DFT results

Within RPBE//rev-vdW-DF2, NO adsorbed on Al/Ni-terminated NiAl(110) (slab area 0.94 × 10⁻¹⁴ cm² per cell) (remark: not checked against measurements; the surface itself rearranges) is found to have a mean adsorption energy per adsorbate (negative if bound) (8.5 per nm²) of -0.82 eV. Within one-shot HSE06 on r²SCAN+rVV10 orbitals and geometries, an unsupported 7-cation-layer slab model of the rutile (P42/mnm) TiO₂ (101) surface (adsorbate-free) (remark: not checked against measurements; one-shot gaps come out too wide in this compound; the k-mesh can miss a band edge) is found to have an electron affinity (mean of both faces) of 3.70 eV and a calculated band gap (counting any surface states) of 3.93 eV. gaseous GaHI2 (name: hydridodiiodogallium) was studied in ωB97X-D3(BJ), where its Hirshfeld charge on the Ga atom equals 0.36 e, its Hirshfeld charge on the H atom equals -0.09 e and its Hirshfeld charge on each I atom equals -0.14 e. One Kr atom in amorphous carbon-doped silicon oxide (SiCOH) with a methyl/Si molar ratio of two thirds (represented by Si₂₇C₁₈O₄₅H₅₄) (at one supercell's bottleneck, with a closest Kr–H contact of 2.74 Å and its centre 1.68 Å from the nearest atom of the empty host) was studied in r²SCAN on r²SCAN+rVV10 geometries (remark: not checked against measurements; the glass is a bond-switching model), where its barrier to permeation (highest point of the easiest path through the glass, relative to the free gas) equals 0.57 eV and its barrier to diffusion (highest point of the easiest path through the glass, relative to the lowest site) equals 0.60 eV. Within CCSD(T)//ωB97X-D3(BJ), dissociative electron attachment to gas-phase CH₃Br yielding CH₃⁻ + Br (remark: not checked against measurements) is found to have a thermochemical threshold energy at 0 K of 2.85 eV. Within HSE06 on r²SCAN+rVV10 geometries, an Gd_Hf–V_O pair at the 180° domain wall lying in the (010) plane of the polar o-phase (Pca2₁) of HfO₂ (no sign change of the tetragonal X2⁻ mode, polar layers in register, net charge +1, defect at fractional positions (0, 0, 0) and (0.25, -0.25, 0.25) of the nonpolar parent, O site with CN = 3, wall area 53 Å² per defect, wall migration by the shift-inside path (O stays in its cation tetrahedron)) (remark: not checked against measurements) is found to have a barrier for the same area of wall without the defect of 0.254 eV. Within PBE0-D3(BJ), the gas-phase reaction Si(OMe)3(dmae) → Si(OMe)3 + dmae (dmae: 2-dimethylaminoethoxo) is found to have a Si-O distance to the leaving ligand in the reactant of 1.628 Å, a Si-N distance to the leaving ligand in the reactant of 3.115 Å, a total Wiberg-Mayer bond order to the leaving ligand of 0.80, a relaxed force constant of the bond that breaks of 480 N/m, a Bader charge on the leaving ligand in the reactant of -0.81 e and an electronic dissociation energy to unrelaxed fragments of 526 kJ/mol. Within r²SCAN+rVV10, a surface O atom (bonded to Si; accepting an H bond from N, accepting an H bond from O; 0.2 Å below the adsorbate-free surface's top heavy atom) beside reacted NMe3 (turned into C3H10N (with H from the slab, with no bond to the surface)) on amorphous SiO₂ with a surface OH density of 4.1 nm⁻² (adsorption density 0.69 nm⁻²) (remark: one small patch, and a learned potential made the glass; the surface is metastable, as it has a lower form; other products may be lower) is found to have a bond length O-Si of 1.58 Å, a hydrogen-bond length from H to its acceptor (accepted from O) of 1.43 Å and a hydrogen-bond length from H to its acceptor (accepted from N) of 1.54 Å. isolated Ca atom on defective free-standing ML 1H-WS₂ (one V_S, upper S sublayer) was studied in HSE06+rVV10 on r²SCAN+rVV10 geometries (remark: the same calculation in r2SCAN+rVV10 missed its lab check), where its binding energy (at its deepest site, against the free atom, positive if bound) equals 3.51 eV, its energy relative to the free atom (at the transition state for passing through) equals 5.20 eV, its energy relative to an adatom on the pristine sheet (at its deepest site) equals -2.55 eV and its energy relative to an adatom on the pristine sheet (at the transition state for passing through) equals 6.16 eV. Within ωB97X-D3(BJ), gaseous Rh(iPr-amd)⁻ (quartet, anion of: (N,N'-diisopropylacetamidinato)rhodium) (remark: a ground state's spin is unsure) is found to have a shortest Rh-N distance (center to ligand) of 2.261 Å, a longest Rh-N distance (center to ligand) of 2.274 Å and a N-Rh-N angle of 59 degrees. Within PBE0-D3(BJ), gaseous TaCl4(hfac) (hfac: hexafluoroacetylacetonato) is found to have a dipole moment of 2.21 D, a HOMO energy of -8.79 eV, a calculated HOMO-LUMO gap of 4.55 eV, a zero-point energy of 191.4 kJ/mol, a standard entropy at 298 K of 615 J/(mol K) and a harmonic wavenumber of the strongest infrared band of 1251 cm-1. lithium tantalate (LiTaO₃) (R3c, #161) (LiNbO₃ structure, sheared on the (011̄2) plane in the [011̄1̄] direction, all other stresses zero) was studied in RPBE (remark: the same calculation in r2SCAN missed its lab check; the crystal gives way abruptly), where its ideal shear strength (first peak of the true stress) equals 6.49 GPa.